| Crystal | Space group | Case | expt. | Method | Remark | Result |
|---|---|---|---|---|---|---|
| LiRu$_{2}$Si | Fm$\bar{3}$m | - | - | r2SCAN meta-GGA | - | calculated band gap 0.0 eV |
| YSeI | Pmmn | - | - | DFT (PBE) | - | volume 41 Å³/atom |
| HgIn2S4 | Fd-3m | - | - | r2SCAN+rVV10, averaged at 300 K | - | mean hole mass 1.12 mₑ |
| Sr$_{2}$Pd$_{2}$Cd | Immm | - | - | anisotropic Eliashberg theory in PBEsol | - | superconducting temperature by anisotropic Eliashberg theory 0.0 K |
| ordered Cs$_{0.5}$Li$_{0.5}$Br | I$\bar{4}$2d | - | - | r2SCAN meta-GGA | - | calculated band gap 4.9 eV |
| BiThO3(IO3) | Pca21 | - | - | r2SCAN meta-GGA | - | electronic permittivity 5.08 |
| Rb$_{2}$InCrBr$_{6}$ | P$\bar{1}$ | - | - | r2SCAN meta-GGA | - | density-of-states mass of the electrons 5.00 mₑ; electron mass in the lightest direction 1.79 mₑ; electron mass in the heaviest direction 18.37 mₑ; electrons' distance to the next band at their edge 0.08 eV; density-of-states mass of the holes 0.99 mₑ; hole mass in the lightest direction 0.48 mₑ |
| RhCuBe$_{2}$ | Fm$\bar{3}$m | - | - | isotropic Eliashberg theory in PBEsol | - | superconducting temperature by isotropic Eliashberg theory 0.0 K |
| Mg2SbI | I-42d | - | - | DFT (PBEsol) | - | density 3.47 g/cm³ |
| Na4BeAs2 | R-3m | - | - | an independent-particle absorption spectrum (r2SCAN, shifted to HSE06's gap) | by direct transitions alone, 0.83 eV above the indirect gap | photon energy at which absorption reaches 1 per μm 2.10 eV |
| Nb2SeSI2 | Imm2 | - | - | G₀W₀@r2SCAN | - | least direct gap by G0W0 from r2SCAN 0.88 eV; excess of the least direct gap over the band gap by G0W0 from r2SCAN 0.00 eV |
| AuCdSb | F$\bar{4}$3m | - | - | r2SCAN meta-GGA | - | share of sunlight that a flat surface absorbs 44 %; plasmonic quality −ε1/ε2 at 300 nm 0.71; reflectance at 300 nm 58 %; transmittance of daylight through a film 10 nm thick 17 % |
| AuSn$_{2}$ | I4/mcm | - | AuSn2 (Pbca): band gap 0 eV (a metal, no gap) | r2SCAN meta-GGA | - | calculated band gap 0.0 eV |
| TiO(C$_{4}$O$_{4}$) | P4 | - | - | r2SCAN+rVV10 | - | static permittivity 15 |
| Si$_{2}$ON$_{2}$ | Cmc2$_{1}$ | - | - | the Wannier-Mott model (on r2SCAN's masses and permittivity) | - | binding energy of the exciton by the Wannier-Mott model 0.519 eV; radius of the exciton by the Wannier-Mott model 4.3 Å |
| anti-K2NiF4-type K$_{4}$OBr$_{2}$ | - | - | - | PET-MAD, quasi-harmonic to first order, on a structure that the potential relaxed and DFT didn't | - | mean linear thermal expansion at 300 K by a learned potential 32.6 10⁻⁶/K; mean Grüneisen parameter at 300 K by a learned potential 1.26; thermal pressure coefficient at 300 K by a learned potential 1.59 MPa/K; thermal expansion along a at 300 K by a learned potential 34.7 10⁻⁶/K; thermal expansion along b at 300 K by a learned potential 34.7 10⁻⁶/K; thermal expansion along c at 300 K by a learned potential 28.3 10⁻⁶/K |
| Cs$_{2}$BaHg$_{2}$F$_{4}$ | C2/m | - | - | r2SCAN+rVV10 | - | volume 27 Å³/atom |
| Na$_{2}$GeWN$_{4}$ | Pmn2$_{1}$ | - | - | PBEsol, harmonic | - | lowest optical phonon at Γ (negative if imaginary) by PBEsol 98 cm⁻¹; highest phonon at Γ without the LO shift by PBEsol 1002 cm⁻¹; lowest phonon among the waves that double the cell (negative if imaginary) by PBEsol -8 cm⁻¹; top of the phonon spectrum by PBEsol 1020 cm⁻¹ |
| TlGe3TeI5 | Pm | - | - | HSE06 hybrid DFT | - | calculated band gap 1.8 eV |
| wurtz-stannite Li$_{2}$CdSiS$_{4}$ | - | - | - | TASK | - | calculated excess of the least direct gap over the band gap in TASK 0.00 eV |
| Ba$_{2}$Mg | I4/mmm | - | - | r2SCAN meta-GGA | - | volume 51 Å³/atom |
| KPF$_{6}$ | R$\bar{3}$ | - | - | r2SCAN+rVV10 | - | static permittivity 4 |
| LiSr$_{2}$Bi | Fm$\bar{3}$m | element: Sr | - | PET-MAD, harmonic (on a structure that the potential relaxed and DFT didn't) | - | lowest optical phonon at Γ (negative if imaginary) by a learned potential 66 cm⁻¹; highest phonon at Γ without the LO shift by a learned potential 214 cm⁻¹; lowest phonon among the waves that double the cell (negative if imaginary) by a learned potential -39 cm⁻¹; most imaginary phonon (negative, or 0 if there is none) by a learned potential -41 cm⁻¹; top of the phonon spectrum by a learned potential 214 cm⁻¹ |
| CrSiTe$_{3}$ | R$\bar{3}$ | - | - | r2SCAN+rVV10, averaged at 300 K | - | mean hole mass 0.60 mₑ |